Calculated properties

In₂O₃ (amorphous), In atom (bonded to 5 O at 2.07 to 2.33 Å), defect-free quenched configuration #1 by LAK on r2SCAN geometries (remark: such values missed their lab check, which had only other elements; a learned potential made the glass) → ¹¹⁵In nuclear quadrupole coupling constant (C_Q) -244 MHz
low-density amorphous InGaZnO₄ (5.53 g/cm³), In atom (bonded to 5 O and 1 H; to 6 O without the defect; 2.19 Å from the defect) at an O vacancy holding two H (charge 0; as two H on metals; the missing O was bonded to 1 In and 2 Ga; nearest metals Ga at 1.6 Å, In at 2.2 Å, Ga at 2.5 Å, Zn at 2.9 Å and Ga at 3.6 Å) by HSE06 on r2SCAN geometries (remark: such values missed their lab check, which had only other elements; a learned potential made the glass) → ¹¹⁵In nuclear quadrupole coupling constant (C_Q) 305 MHz
amorphous In-Ga-Zn-O (In:Ga:Zn = 10:1:1), In atom (bonded to 6 O at 2.14 to 2.36 Å), defect-free quenched configuration #2 by LAK on r2SCAN geometries (remark: such values missed their lab check, which had only other elements; a learned potential made the glass) → ¹¹⁵In nuclear quadrupole coupling constant (C_Q) 179 MHz
amorphous In-Ga-Zn-O (In:Ga:Zn = 5:1:3), In atom (bonded to 5 O; 3.87 Å from the defect) at an O vacancy holding two H (charge 0; as two H on metals; the missing O was bonded to 2 In and 1 Zn; nearest metals In at 2.1 Å, In at 2.1 Å, Zn at 2.2 Å, In at 3.2 Å and Zn at 3.2 Å) by LAK on r2SCAN geometries (remark: such values missed their lab check, which had only other elements; a learned potential made the glass) → ¹¹⁵In nuclear quadrupole coupling constant (C_Q) 178 MHz
amorphous In-Ga-Zn-O (In:Ga:Zn = 4:1:1), In atom (bonded to 6 O at 2.15 to 2.30 Å), defect-free quenched configuration #1 by r2SCAN with semicore states (remark: such values missed their lab check, which had only other elements; a learned potential made the glass) → ¹¹⁵In nuclear quadrupole coupling constant (C_Q) 171 MHz
amorphous indium gallium oxide with an atomic In:Ga ratio of 3:1, In atom (bonded to 5 O; 3.62 Å from the defect) at an O vacancy (charge +2; the missing O was bonded to 3 In; nearest metals In at 2.2 Å, In at 2.3 Å, In at 2.3 Å, In at 3.6 Å and In at 3.6 Å) by LAK on r2SCAN geometries (remark: such values missed their lab check, which had only other elements; a learned potential made the glass) → ¹¹⁵In nuclear quadrupole coupling constant (C_Q) 183 MHz
amorphous In-Ga-Zn-O (In:Ga:Zn = 3:1:1), In atom (bonded to 4 O; to 5 O without the defect; 2.16 Å from the defect) at an O vacancy (charge 0; the missing O was bonded to 2 In and 1 Zn; nearest metals In at 1.3 Å, In at 2.2 Å, Zn at 2.8 Å, Ga at 3.2 Å and In at 3.5 Å) by r2SCAN meta-GGA (remark: such values missed their lab check, which had only other elements; a learned potential made the glass; includes a lasting rearrangement of the glass; the sign means little, as η is near 1) → ¹¹⁵In nuclear quadrupole coupling constant (C_Q) 272 MHz, electric field gradient asymmetry parameter 0.99
amorphous In-Ga-Zn oxide (In:Ga:Zn = 3:1:2), In atom (bonded to 5 O at 2.05 to 2.31 Å), defect-free, quenched sample 1 by r2SCAN with semicore states (remark: such values missed their lab check, which had only other elements; a learned potential made the glass) → ¹¹⁵In nuclear quadrupole coupling constant (C_Q) -225 MHz
amorphous In-Ga-Zn oxide (In:Ga:Zn = 2:1:2), In atom (bonded to 5 O at 2.08 to 2.15 Å), defect-free, quenched sample 1 by HSE06 on r2SCAN geometries (remark: such values missed their lab check, which had only other elements; a learned potential made the glass) → ¹¹⁵In nuclear quadrupole coupling constant (C_Q) 293 MHz
amorphous In-Ga-Zn-O (In:Ga:Zn = 2:1:1), In atom (bonded to 4 O; 3.34 Å from the defect) at an O vacancy holding one H (charge +1; as H on metal; the missing O was bonded to 3 In and 1 Zn; nearest metals In at 1.9 Å, In at 2.5 Å, Zn at 2.6 Å, In at 2.7 Å and In at 3.3 Å) by r2SCAN meta-GGA (remark: such values missed their lab check, which had only other elements; a learned potential made the glass; includes a lasting rearrangement of the glass; the sign means little, as η is near 1) → ¹¹⁵In nuclear quadrupole coupling constant (C_Q) -231 MHz, electric field gradient asymmetry parameter 0.94
amorphous In-Ga-Zn-O (In:Ga:Zn = 4:2:3), In atom (with a share of the trapped electrons; neighbours O at 2.24, 2.24, 2.26 and 2.32 Å; nearest metal Zn at 2.72 Å; 2.08 Å from the defect) at an O vacancy (charge 0; the missing O was bonded to 3 In and 1 Zn; nearest metals Zn at 1.8 Å, In at 2.1 Å, In at 2.6 Å, In at 2.7 Å and Ga at 3.1 Å) by r2SCAN meta-GGA (remark: such values missed their lab check, which had only other elements; a learned potential made the glass) → ¹¹⁵In nuclear quadrupole coupling constant (C_Q) -276 MHz, electric field gradient asymmetry parameter 0.45
amorphous In-Ga-Zn-O (In:Ga:Zn = 1:1:2), In atom (bonded to 5 O at 2.09 to 2.21 Å), defect-free quenched configuration #6 by r2SCAN with semicore states (remark: such values missed their lab check, which had only other elements; a learned potential made the glass) → ¹¹⁵In nuclear quadrupole coupling constant (C_Q) 239 MHz
amorphous indium zinc oxide with an atomic In:Zn ratio of 1:2, In atom (bonded to 5 O; 2.54 Å from the defect) at an O vacancy holding two H (charge +2; as one H on metal and a hydroxyl; the missing O was bonded to 2 In and 2 Zn; nearest metals Zn at 1.9 Å, In at 2.0 Å, In at 2.3 Å, Zn at 3.0 Å and Zn at 3.5 Å) by LAK on r2SCAN geometries (remark: such values missed their lab check, which had only other elements; a learned potential made the glass) → ¹¹⁵In nuclear quadrupole coupling constant (C_Q) 102 MHz
amorphous indium zinc oxide with an atomic In:Zn ratio of 1:3, In atom (bonded to 5 O at 2.09 to 2.15 Å), defect-free quenched configuration #4 by LAK on r2SCAN geometries (remark: such values missed their lab check, which had only other elements; a learned potential made the glass) → ¹¹⁵In nuclear quadrupole coupling constant (C_Q) 129 MHz
amorphous indium gallium oxide with an atomic In:Ga ratio of 1:2, In atom (bonded to 5 O at 2.02 to 2.18 Å), defect-free quenched configuration #1 by LAK on r2SCAN geometries (remark: such values missed their lab check, which had only other elements; a learned potential made the glass) → ¹¹⁵In nuclear quadrupole coupling constant (C_Q) 170 MHz
amorphous In-Ga-Zn oxide (In:Ga:Zn = 1:1:4), In atom (bonded to 5 O; 3.66 Å from the defect) at an O vacancy holding one H (charge -1; as H on metal; the missing O was bonded to 4 Zn; nearest metals Zn at 1.1 Å, Zn at 1.6 Å, Zn at 2.2 Å, Zn at 3.2 Å and Zn at 3.3 Å) by HSE06 on r2SCAN geometries (remark: such values missed their lab check, which had only other elements; a learned potential made the glass; metals trap two of the electrons, and in HSE06 such forms are almost never as stable as charge +1; includes a lasting rearrangement of the glass) → ¹¹⁵In nuclear quadrupole coupling constant (C_Q) -255 MHz
amorphous In-Ga oxide (In:Ga = 1:5), In atom (bonded to 6 O; 3.87 Å from the defect) at interstitial H (charge -1; as H on metal; nearest metals Ga at 1.6 Å, In at 2.5 Å, Ga at 3.0 Å, Ga at 3.2 Å and Ga at 3.5 Å) by HSE06 on r2SCAN geometries (remark: such values missed their lab check, which had only other elements; a learned potential made the glass; usually not the lowest form at this charge) → ¹¹⁵In nuclear quadrupole coupling constant (C_Q) 164 MHz
amorphous In-Ga-Zn oxide (In:Ga:Zn = 1:2:1), In atom (bonded to 5 O at 2.03 to 2.26 Å), defect-free, quenched sample 4 by HSE06 on r2SCAN geometries (remark: such values missed their lab check, which had only other elements; a learned potential made the glass; the sign means little, as η is near 1) → ¹¹⁵In nuclear quadrupole coupling constant (C_Q) 192 MHz
amorphous indium zinc oxide with an atomic In:Zn ratio of 2:1, In atom (bonded to 5 O at 2.05 to 2.28 Å), defect-free quenched configuration #1 by HSE06 on r2SCAN geometries (remark: such values missed their lab check, which had only other elements; a learned potential made the glass) → ¹¹⁵In nuclear quadrupole coupling constant (C_Q) -238 MHz
amorphous In-Ga-Zn-O (In:Ga:Zn = 5:1:6), In atom (bonded to 6 O at 2.12 to 2.36 Å), defect-free quenched configuration #4 by r2SCAN meta-GGA (remark: such values missed their lab check, which had only other elements; a learned potential made the glass; the sign means little, as η is near 1) → ¹¹⁵In nuclear quadrupole coupling constant (C_Q) 174 MHz, electric field gradient asymmetry parameter 0.99
amorphous In-Ga-Zn-O (In:Ga:Zn = 3:2:1), In atom (bonded to 6 O at 2.06 to 2.28 Å), defect-free quenched configuration #1 by LAK on r2SCAN geometries (remark: such values missed their lab check, which had only other elements; a learned potential made the glass) → ¹¹⁵In nuclear quadrupole coupling constant (C_Q) 196 MHz